Task: estimate the HSE06 on r2SCAN geometries result for a Ga atom (bonded to 4 O; 3.93 Å from the defect) at interstitial H (charge -1; as a hydroxyl; nearest metals Ga at 2.4 Å, Zn at 2.7 Å, In at 2.7 Å, Ga at 2.9 Å and Ga at 3.0 Å) in amorphous InGaZnO4 (remark: such values missed their lab check; a learned potential made the glass; metals trap two of the electrons, and in HSE06 such forms are almost never as stable as charge +1; includes a lasting rearrangement of the glass).
Answer: quadrupole coupling C_Q of ⁷¹Ga 16.7 MHz